Simulation summary

With r²SCAN, we obtain for MnBaAsF (P4/nmm) a mass-specific isochoric heat capacity at 298 K of 0.329 J/(g K).